| formula | symmetry | functional | result | experiment |
|---|---|---|---|---|
| CuAlGeSe₄ | I4̄ | r²SCAN+rVV10 | crystal density 4.88 g/cm³; energy above the lowest-energy combination of other phases -9 meV per atom; atomization energy per atom 3.81 eV per atom | CuAlGeSe4 (tetragonal): density = 4.76 g/cm³ (X-ray density) |
| SrLa₂Rh₃Si₃ | Pmmn | r²SCAN+rVV10 | crystal density 6.65 g/cm³; atomization energy per atom 5.63 eV per atom; DOS at EF 0.374 per eV per atom | - |